{"compound": "α-GeTe", "space_group": "R3m", "system": "interstitial Cl atom (Cl_i), under the most favourable growth conditions for the dopant, Δμ_Cl = -1.42 eV relative to the elemental phase", "method": "r2SCAN+rVV10 with HSE06 band edges", "remark": "a lower state may be missing; not checked against measurements", "defect formation energy ΔHD,q (q = +1, EF = EV) [eV]": 2.25}
{"compound": "the reaction CH3C(C)CH* → CH3C(C)C* + H* on Ru(0001)", "method": "optB88-vdW//rev-vdW-DF2", "remark": "not checked against measurements", "reaction energy at infinite separation of the adsorbed species [eV]": 0.16}
{"compound": "the gas-phase dissociation BH3(PMe3)⁺ → BH2(PMe3) + H⁺", "method": "ωB97M-V//ωB97X-D3(BJ)", "remark": "not checked against measurements", "dissociation energy D_0 [eV]": 8.70}
{"compound": "dissociative electron attachment to gas-phase CrOBr yielding O⁻ and CrBr", "method": "PBE0-D3(BJ)//ωB97X-D3(BJ)", "remark": "not checked against measurements", "thermochemical threshold at 0 K [eV]": 3.20}
{"compound": "H3PO4-promoted Si–O hydrolysis in water of Si(OSiH3)(CH3)2-OSiH3 (a cluster model of low-k organosilicate glass)", "system": "with 3 extra explicit water molecules and 1 M etchant, via an associative route other than the lowest route identified", "method": "LC-ωPBE-D3(BJ)/SMD//B3LYP-D4", "remark": "this method missed its lab check", "ΔG‡(25 °C, largest rise from reactants or any earlier minimum) [kJ mol⁻¹]": 111.0}
{"compound": "CuAu-I ordered InGaAs2", "space_group": "P-4m2", "system": "Ga vacancy defect (Vac_Ga), total magnetic moment 0 μB for q = -1 and 1 μB for q = -2", "method": "r²SCAN", "remark": "the spin is unsure; may be a broken-symmetry spin state; depends on the cell's size; such barriers missed their lab check, and real ones can be far lower", "electron capture barrier Eb (classical, CCD, initial charge state q = -1) [eV]": 0.00}
{"compound": "Si(001)-2x1 with a chemisorbed H layer", "system": "band of the twist of BH2 bonded to two Si (one mode per cell) at the reacting site after the step BH3(g) + H* → BH2* + H2(g) (at a surface Si atom), cell area 2.4 nm²", "method": "r2SCAN+rVV10", "remark": "the product may have lower forms", "wave number (harmonic) [cm-1]": 678, "harmonic wavenumber with deuterium substituted for hydrogen [cm-1]": 505}
{"compound": "bare WC(0001), ending in W", "system": "reaction SiMe3(NMe2) → SiMe3* + NMe2* (SiMe3(NMe2) = (dimethylamino)trimethylsilane), 0.88 nm² supercell", "method": "optB88-vdW//r2SCAN+rVV10", "remark": "r2SCAN+rVV10 missed its lab check on barriers; a higher saddle may lie on the way; an unconfirmed saddle", "ΔE‡ relative to the separated reactants [eV]": -0.45}
{"compound": "loss of one H atom from adsorbed CH3NH to the surface, forming CH2NH* and H*, on Si-terminated MoSi2(112) in the tetragonal phase", "method": "r2SCAN+rVV10//rev-vdW-DF2", "remark": "not checked against measurements", "reaction energy at infinite separation of the adsorbed species [eV]": 0.21}
{"compound": "amorphous In-Ga-Zn oxide (In:Ga:Zn = 2:1:2)", "system": "In atom (neighbours O at 2.11, 2.11, 2.19, 2.21, 2.23 and 2.59 Å; nearest metal Zn at 2.94 Å; 4.19 Å from the defect) at an O vacancy (charge +1; the missing O was bonded to 2 In and 1 Ga; nearest metals In at 1.7 Å, In at 2.1 Å, Ga at 2.1 Å, Ga at 3.2 Å and Zn at 3.4 Å)", "method": "LAK on r2SCAN geometries", "remark": "a learned potential made the glass; it may ionize in a larger cell; this form is never the stable one in HSE06", "s-projected atomic spin population (PAW sphere) [electrons]": 0.001, "p component of the local spin magnetization in the PAW sphere [electrons]": 0.000, "atomic d spin population ρd within the PAW radius [electrons]": 0.000}
{"compound": "gas-phase dissociative electron attachment e⁻ + SiMe3(OtBu) → SiMe2(OtBu)⁻ + CH3", "method": "r2SCAN-D4//ωB97X-D3(BJ)", "remark": "not checked against measurements", "thermochemical threshold at 0 K [eV]": 2.82}
{"compound": "amorphous Al2O3 network", "system": "reaction Al-O + H2 → Al-H + H-O of one molecule with one Al-O bond, single typical site: bond length 1.79 Å, Al under attack with 5 O neighbors, departing O with 3 Al neighbors and angles to the bond of 121° and 129°", "method": "rev-vdW-DF2 on r2SCAN+rVV10 geometries", "remark": "not checked against measurements; a learned potential made the glass; the search is unsure in glasses with a metal", "pre-reactive complex energy relative to the separated reactants (free molecule and empty glass) [eV]": 1.06}
{"compound": "magnesium at the coincidence-lattice interface of copper (111) with the titanium-terminated (111) face of TiN", "system": "area per solute 0.66 nm², supercell with 4:3 surface cells, rotation angle 30°, in-plane strains in TiN of -2.4% and -2.4%", "method": "RPBE", "remark": "not checked against measurements; an idealized interface, with no sites tried inside the TiN", "segregation energy at the preferred site with respect to the substitutional position in bulk Cu (negative = exothermic) [eV]": -0.06}
{"compound": "Σ57 (558)[1-10] symmetric tilt grain boundary in bcc Mo", "method": "r2SCAN + Landauer transport", "remark": "this method missed its lab check; may not be converged", "specific resistance [fΩ m²]": 0.699, "average electron reflection coefficient [%]": 45.7, "specific Landauer conductance (per unit area) [×10¹⁵ S/m²]": 0.6527}
{"compound": "hexagonal Al5W", "space_group": "P6322", "system": "off-stoichiometric, +0.2 at.% W", "method": "r2SCAN + transition-state theory with r2SCAN vibrations", "remark": "this method missed its lab check on diffusion in compounds; a lower path may exist", "Ea of W net-transport diffusivity (not tracer) at 300 °C, ⊥ c [eV]": 2.89, "log10 D of W (D in cm²/s, net transport, not tracer) at 100 °C, perpendicular to the c axis": -42.6, "log10 D of W (D in cm²/s, net transport, not tracer) at 300 °C, perpendicular to the c axis": -29.0, "log10 D of W (D in cm²/s, net transport, not tracer) at 400 °C, perpendicular to the c axis": -25.2, "pre-exponential factor of the net-transport (non-tracer) diffusion coefficient of W in the basal plane [cm²/s]": 0.0003, "ΔV* for W diffusion ⊥ c (net transport, not tracer) [atomic volumes]": 0.91}
{"compound": "a-In–Ga–Zn–O with cation ratio In:Ga:Zn = 1:3:2", "system": "O atom (of a hydroxyl; neighbours Ga at 1.89 Å (which has 4 O), Zn at 2.19 Å (5 O); H at 0.966 Å; 0.97 Å from the defect) at interstitial H (charge -1; as a hydroxyl; nearest metals Ga at 2.4 Å, Zn at 2.7 Å, Ga at 2.9 Å, In at 3.1 Å and In at 3.2 Å)", "method": "r2SCAN ΔSCF", "remark": "a learned potential made the glass; metals trap two of the electrons, and in HSE06 such forms are almost never as stable as charge +1; includes a lasting rearrangement of the glass; without the cell's charged background, about 0.2 eV higher per unit of positive charge", "O 1s chemical shift in binding energy, referenced to the average of all O sites in the defect-free film [eV]": 0.44}
{"compound": "(101) face of alpha-cristobalite SiO2 carrying 4.9 hydroxyls per square nanometre as single silanols", "system": "O atom (in C6H20HfN3O3Sn; bonded to H and Hf; one of 2 alike) of the adsorbed product of the step Hf-O-H* + Sn(NMe2)4 → Hf-O-Sn(NMe2)3* + HNMe2 (earlier: HfCl4 binds at O-H and loses Cl as HCl, then H2O replaces the grafted group's Cl with OH, releasing HCl (three times)), adsorbed at an areal density of 0.61/nm²", "method": "HSE06 ΔSCF on r2SCAN+rVV10 geometries", "remark": "its lab check passed, but had no case like this; the product may have lower forms", "binding energy Eb of the oxygen 1s level with respect to the vacuum level of the surface without adsorbates (calibrated to one measured line) [eV]": 537.38, "O 1s chemical shift referenced to the substrate's own O 1s line [eV]": -0.57}
{"compound": "the reaction cyclo[C(CH2CH3)(O)CHCHCHCH]* → cyclo[C(CH2CH3)(O)CHCCHCH]* + H* on Rh(211)", "method": "optB88-vdW//rev-vdW-DF2", "remark": "not checked against measurements", "reaction energy at infinite separation of the adsorbed species [eV]": 0.30}
{"compound": "a-In–Ga–Zn–O with cation ratio In:Ga:Zn = 1:2:1", "system": "O atom (bonded to 2 In and 2 Ga; 2.37 Å from the defect) at an O vacancy holding two H (charge +2; as one H on metal and a hydroxyl; the missing O was bonded to 2 In, 1 Ga and 1 Zn; nearest metals Zn at 2.0 Å, Ga at 2.1 Å, In at 2.5 Å, In at 2.9 Å and Ga at 3.2 Å)", "method": "LAK on r2SCAN geometries", "remark": "such values missed their lab check; a learned potential made the glass", "C_Q(¹⁷O) [MHz]": -3.29}
{"compound": "charge-compensated wurtzite Ga0.75Sc0.25N with 2.08% of the cation sites and 2.08% of the N sites vacant", "system": "σ = 0, single SQS configuration, Ga35Sc12N47", "method": "LDA", "remark": "not checked against measurements", "kt^2 [%]": 6.7}
{"compound": "the gas-phase reaction GaF3(CO) → GaF3 + CO", "method": "a collision-limit estimate on ωB97M-V//PBE0-D3(BJ)", "remark": "not checked against measurements", "maximum possible log10 k∞ at 200 °C, k∞ in s⁻¹": 11.6, "maximum possible log10 k∞ at 300 °C, k∞ in s⁻¹": 12.5, "maximum possible log10 k∞ at 400 °C, k∞ in s⁻¹": 13.1}
{"compound": "Al(CH3)2F(ads) on Al3Ta(110) with Al termination", "method": "RPBE//rev-vdW-DF2", "remark": "the same calculation in rev-vdW-DF2 missed its lab check", "adsorption energy E_ads (negative = bound) [eV]": -0.77, "energy of formation from Al(s), CH4(g), HF(g) and H2(g) [eV]": -0.73}
{"compound": "gas-phase dissociation AlF3(NHMe2) → AlF2(NHMe2) + F", "method": "ωB97M-V//ωB97X-D3(BJ)", "remark": "not checked against measurements", "bond dissociation energy D_0 [eV]": 7.26}
{"compound": "wurtzite-type AlN with magnesium substituted on 16.7% and tin on 16.7% of the cation sites", "system": "σ = 0, single SQS configuration, Al32Mg8Sn8N48", "method": "HSE", "remark": "the same calculation in r2SCAN+rVV10 missed its lab check", "ion-clamped dielectric constant perpendicular to c": 4.54, "out-of-plane optical dielectric constant (parallel to c)": 4.73}